HfO2 [Pca21], Sc on Hf's site next to Ta on Hf's site, charge +1, spin 1/2, about C1 symmetry, nucleus: O with 1 Sc at 2.15 Å and 2 Hf at 2.24 Å, with the most spin by HSE06 hybrid DFT (remark: the electron may be partly the host's own) => PAW-sphere p spin population of the atom 0.660 electrons
bare Pt(111), As atom (bonded to 3 Pt of the surface) of reacted AsH3 (split into As (on Pt) and 3 × H (on Pt)), coverage 0.94 per nm² by RPBE ΔSCF on r2SCAN+rVV10 geometries (remark: its lab check passed, but had no case like this; its calibration, in a metal, may not carry over; other products may be lower) => As 3d5/2 BE (vs. EF, one-point calibration to experiment) 41.09 eV
Ge(111), with one H on each top Ge atom, surface Ge atom (bonded to 3 Ge, and to Si of the adsorbate; 0.1 Å above the adsorbate-free surface's top heavy atom) beside the adsorbed product of the step Ge-H* + SiMe3(NMe2) → Ge-SiMe3* + HNMe2, coverage 0.80 per nm² by r2SCAN ΔSCF on r2SCAN+rVV10 geometries (remark: its lab check passed, but had no case like this; a 3p hole stands in for the 3d one; the product may have lower forms) => EB(Ge 3d5/2) (adsorbate-free surface E_vac = 0, calibrated to one experimental line) 33.67 eV, germanium 3d5/2 core-electron binding energy shift (ΔCEBE) from the same level in the substrate -0.10 eV, ΔBE_initial(Ge 3d5/2) vs. substrate peak -0.18 eV, ΔBE_final(Ge 3d5/2) vs. substrate peak 0.08 eV
low-density a-InGaZnO4 model with ρ = 5.24 g·cm⁻³, O atom (bonded to 2 In and 1 Ga; to 2 In, 1 Ga and 1 Zn without the defect; 3.59 Å from the defect) at an O vacancy with one H 2.4 Å away (charge -1; as H on metal; the missing O was bonded to 1 Ga and 2 Zn; the metals nearest to the vacant site are Zn at 1.5 Å, Ga at 1.6 Å, Zn at 1.6 Å, Zn at 3.5 Å and Ga at 3.6 Å) by r2SCAN meta-GGA (remark: not checked against measurements; a learned potential made the glass; metals trap two of the electrons, and in HSE06 such forms are almost never as stable as charge +1; without the cell's charged background, about 0.2 eV higher per unit of positive charge; with the core hole its sign may differ) => initial-state contribution to the O 1s binding energy shift from the average over O atoms in the defect-free film -0.16 eV, ΔEB(O 1s, initial state) with respect to the same site in the defect-free cell -0.36 eV
HfN [Fm-3m], helium trapped by the nitrogen vacancy, He with 3 Hf and 3 N neighbors by r2SCAN meta-GGA (remark: not checked against measurements) => Eb of interstitial He to the vacancy (no ZPE, Eb > 0 for attraction) 0.73 eV, binding energy Eb between the vacancy and the He interstitial (zero-point vibrations included, positive if binding is favourable) 0.76 eV
bare Mo(110) slab, C atom (in C8H20N2Si; bonded to 2 H, N and C; C-N 1.49 Å, C-C 1.52 Å) of reacted SiH2(NEt2)2 (split into C8H21N2Si (on Mo) and H (on Mo)), surface coverage 0.65 nm⁻² by r2SCAN+rVV10 (remark: other products may be lower) => carbon–hydrogen bond length 1.09 Å, height above the topmost non-hydrogen atom of the adsorbate-free surface 3.4 Å
reaction Ir(cod)(Cp)* + O* → Ir(cyclo[CCH2CH2CHCHCH2CH2CH])(Cp)* + OH* on Ir(211) precovered with 7.7 O per nm², 1.82 nm² cell, cod: 1,5-cyclooctadiene by harmonic transition-state theory on r2SCAN+rVV10//rev-vdW-DF2 (remark: the same calculation in rev-vdW-DF2 missed its lab check on clean surfaces' barriers; may be too fast, as any rise to the separated fragments isn't counted) => base-10 logarithm of the per-site forward rate constant in s⁻¹ at 200 °C and unit coverages 4.0, base-10 logarithm of the per-site forward rate constant in s⁻¹ at 300 °C and unit coverages 5.7, base-10 logarithm of the per-site forward rate constant in s⁻¹ at 400 °C and unit coverages 6.8
α-cristobalite SiO2(101) slab bearing 4.9 single silanols (≡Si-OH) per square nanometer of surface, band of the Si-O stretch of O bonded to Ru and Si (one mode per cell) at the reacting site after the step O-Ru(C5H5)* + H2O → O-Ru(OH)* + CpH (earlier: RuCp2 binds at O-H and loses Cp as CpH), computational cell 1.6 nm² in area by r2SCAN+rVV10 (remark: such values missed their lab check in r2SCAN+rVV10; the product may have lower forms) => ω_harm 985 cm⁻¹, harmonic frequency of the deuterated isotopologue (D replacing H) 979 cm⁻¹
RuO2 [P42/mnm], mode I cleavage on (110), rutile phase, oxygen termination on both faces, cut through a 0.70 Å interlayer gap by r2SCAN+rVV10 on r2SCAN geometries (remark: not checked against measurements) => relaxed work of separation W_sep in the 1×1 surface cell (both surfaces combined) 3.34 J/m^2
initially clean monoclinic WO3(001) with 2.8 HF per nm² adsorbed, removal of one surface atom as H2O(g), periodic surface cell, 1.08 nm² in area by rev-vdW-DF2//r2SCAN+rVV10 (remark: not checked against measurements; an upper bound) => removal energy of the most easily removed site found, with surface species providing any ligands 1.11 eV
HfF4 (-111), reaction Hf* + 4 F* + 2 H2(g) → Hf vacancy + HfH2F2(g) + 2 HF(g) at a top Hf atom (originally bonded to 6 F), periodic surface cell, 1.78 nm² in area by HSE06-D3(BJ)//r2SCAN+rVV10 (remark: r2SCAN+rVV10 missed its lab check on which materials etch) => overall reaction energy per atom removed 6.90 eV
antipolar orthorhombic (Pbca) Hf0.5Zr0.5O2 with Sc on 12.5% of the cation sites and compensating vacancies on 3.12% of the O sites, clamped to the polar phase's (111) plane at 0% biaxial strain, in its own lowest orientation, one quasi-random Hf14Zr14Sc4O62 cell by HSE06 on r2SCAN+rVV10 geometries (remark: not checked against measurements) => total energy relative to the ferroelectric orthorhombic (Pca2_1) film -2.4 meV per formula unit
NiSi [Pnma], Rh migration by the vacancy mechanism, on Ni's site, paired with a vacancy of Ni, axes b < a < c by RPBE on r2SCAN geometries (remark: the same calculation in r2SCAN missed its lab check) => activation energy for diffusion with a frozen-in vacancy concentration 2.30 eV
Ni3Si [Pm-3m], interstitial C adjacent to a Ni monovacancy by DFT (PBEsol) (remark: not checked against measurements) => defect formation energy relative to the lowest-energy C site at the Ni-rich limit where a native defect becomes spontaneous 1.41 eV, defect formation energy relative to the lowest-energy C site at the Si-rich limit where a native defect becomes spontaneous 0.81 eV, formation energy above that of the most favorable C site, for chemical potentials at the middle of their allowed range 1.11 eV
MgZnO2 (Pmc21) with Ce on 6.25% of the Zn sites (1.3×10²¹ cm⁻³), ordered alloy, periodic array of neutral dopants, at the undoped r2SCAN lattice, no spin-orbit coupling by TASK on r2SCAN geometries (remark: not checked against measurements) => fraction of the conduction band edge state on cerium 5.3 %, conduction band edge spin splitting (minority minus majority) 0.035 eV
amorphous GaZnO_x (Ga/Zn = 1/2), O atom (neighbours Ga at 1.85 Å (which has 4 O), Zn at 1.90 Å (4 O), Zn at 1.97 Å (4 O); 3.88 Å from the defect) at interstitial H (charge -1; as H on metal; nearest metals Ga at 1.6 Å, Ga at 2.4 Å, Zn at 3.0 Å, Zn at 3.2 Å and Zn at 3.3 Å) by r2SCAN meta-GGA (remark: such values missed their lab check; a learned potential made the glass; usually not the lowest form at this charge; includes a lasting rearrangement of the glass) => ¹⁷O quadrupole coupling C_Q (eQV_zz/h) -6.33 MHz, EFG tensor asymmetry 0.73
α-SnO [P4/nmm], F on O's site next to interstitial H, charge +2, C1 symmetry, local vibrational mode: the highest of 3, mainly a stretch of O-H by r2SCAN meta-GGA => kinetic energy distribution (KED) fraction for the H atom in the defect 0.94, squared amplitude of the normalised mass-weighted eigenvector on one O atom at a distance of 0.98 Å from the defect H 0.06, inclination to the c axis of the motion of the hydrogen atom in the defect 43 degrees
Sc_Mo defect 1.2 Å beneath the Si-terminated hexagonal MoSi2(10-11) surface by rev-vdW-DF2 (remark: this method missed its lab check on pure metals) => substitution energy of Sc for Mo relative to bulk Sc and bulk Mo -0.43 eV, segregation energy ΔE_seg referenced to a like site 4.6 Å beneath the surface (negative values favour this site) -0.80 eV
gaseous MeOH, name: methanol by binary-encounter-Bethe (BEB) theory on G0W0 levels//ωB97X-D3(BJ) (remark: not checked against measurements) => Maxwellian-averaged ionization rate coefficient at an electron temperature of 2 eV 5.8e-17 m³/s, Maxwellian-averaged ionization rate coefficient at an electron temperature of 3 eV 6e-16 m³/s, Maxwellian-averaged ionization rate coefficient at an electron temperature of 5 eV 4.8e-15 m³/s, Maxwellian-averaged ionization rate coefficient at an electron temperature of 10 eV 3e-14 m³/s
vacancy-compensated Li-doped Pca2₁ HfO2, Li on 6.25% of cation sites and vacancies on 4.69% of O sites, fully relaxed, single Hf30Li2O61 SQS by r2SCAN+rVV10 => average Bader charge per Li atom 0.91 e, average Bader charge per Hf atom 2.72 e, average Bader charge per O atom -1.37 e
bare (100)-oriented MgO substrate, etch step CCl4(g) → CCl3 (on 2 Mg) + Cl (on 2 Mg), where the CCl3 is held only through its Cl, with no bond from its C to the surface (CCl4 breaking its C-Cl bond), simulation box with 1.41 nm² in-plane area by r2SCAN+rVV10 => zero-point energy term in the adsorption energy of the pre-reaction complex 0.02 eV
gaseous SeH(NEt2), name: (diethylamido)hydridoselenium by B2GP-PLYP-D3(BJ)//ωB97X-D3(BJ) (remark: not checked against measurements) => VIE 8.78 eV, adiabatic EA with the anion optimized to a complex of weakly interacting fragments 0.46 eV, vertical detachment energy of the anion (weakly bound fragments) 2.47 eV
Re_6 on single-layer MoSe2, most stable configuration found, no reaction with the surface by rev-vdW-DF2 (remark: the same calculation in r2SCAN+rVV10 missed its lab check) => excess energy per atom relative to the bulk metal 3.14 eV, average binding energy per atom of the supported cluster, free-atom reference (positive = bound) 4.94 eV
w-InN, Hf incorporated on the In sublattice, charge state +1, free-carrier scattering neglected, defect concentration 1 × 10²⁰ cm⁻³ by r2SCAN + T-matrix and Boltzmann transport (remark: this method missed its lab check on dopants that give free carriers; the defect's scattering is probably a little low) => lattice thermal conductivity perpendicular to the c axis at 300 K 91.3 W/mK, lattice thermal conductivity along the c axis at 300 K 97.6 W/mK
gaseous Sc(OAc)3, name: tris(acetato)scandium by ωB97X-D3(BJ) => distance between the central Sc atom and a coordinating O atom 2.128 Å, smallest oxygen–scandium–oxygen angle 62 degrees, ∠(O–Sc–O)_max 153 degrees
clean Si0.5Ge0.5(001)-2×1, strained to the lattice of Si (−2.0%), reaction S (adatom) + Si (top layer) → S (top layer) + Si (adatom) (an adatom's exchange into the top layer), 2.36 nm² cell by transition-state theory on r2SCAN+rVV10 (remark: not checked against measurements; its electronic state is in doubt; one random arrangement of the alloy) => log10 k (k in s⁻¹) at 400 °C 0.5, log10 k (k in s⁻¹) at 600 °C 3.4, log10 k (k in s⁻¹) at 800 °C 5.2, log10 k (k in s⁻¹) at 1000 °C 6.4
aqueous conversion of [Co(C2H8N2)3]²⁺ (octahedral, quartet, ligand bound by 6 amine N) to [Co(C2H8N2)3(H2O)]²⁺ (octahedral, quartet, ligand bound by 5 amine N), balanced by liquid water; ligand, in any protonation state: ethylenediamine by PBE0-D3(BJ)/SMD//B3LYP-D4 with no outer waters (remark: not checked against measurements) => standard Gibbs free energy change at 25 °C 29.4 kJ/mol
InAl3P4 [P-43m], Ge on In's site, an ordered alloy by HSE06 hybrid DFT (remark: a further charge may be stable; this method missed its lab check) => most positive stable charge state 1 e, minimum stable charge state 0.00 e
the aqueous cleavage of the Si-O bond of Si(OH)F2-OSiH3 (a cluster model of SiO2) by HF, 4 further explicit waters, etchant at 1 mol/L, an alternative to the lowest path found, associative path by r2SCAN-D4/SMD//B3LYP-D4 (remark: this method missed its lab check) => Gibbs free energy barrier at 25 °C (largest rise from the reactants or any preceding minimum) 32.4 kJ/mol
MgZnO2 in space group Pmc2₁ with 3.12% Mo substitution on the Mg sublattice, 6.6×10²⁰ cm⁻³, ordered alloy, periodic array of neutral dopants, at the undoped r2SCAN lattice, site symmetry 1, no spin-orbit coupling by TASK on r2SCAN geometries (remark: the same calculation in HSE06 missed its lab check; another form is close in energy, and other methods may prefer it; dopant states pin the Fermi level, so the carrier count is an estimate) => calculated change in the gap between the host-like VBM and CBM on doping -0.009 eV
4H-SiC [P63mc], vanadium incorporated on the Si sublattice adjacent to a C monovacancy, 4H polytype, charge -2, spin 1/2, on the hexagonal site of C and the quasi-cubic site of Si, about Cs symmetry, nucleus: C with 3 Si at 1.84 to 1.86 Å and 1 V at 2.26 Å, 2.26 Å from the atom with the most spin by r2SCAN on HSE06 geometries (remark: in a test radical the isotropic part was over 25% off the all-electron value) => isotropic HFCC for ¹³C -12.9 MHz, dipolar ¹³C hyperfine coupling constant T (A∥ = a_iso + 2T) 0.73 MHz
one H atom on free-standing monolayer 1H-MoS2 with O in place of one S of the upper face, at the penetration transition state by HSE06-D3(BJ) on r2SCAN+rVV10 geometries => total spin moment Ms 1 μB, calculated band gap at Γ for a periodic sheet of 81 atoms 0.65 eV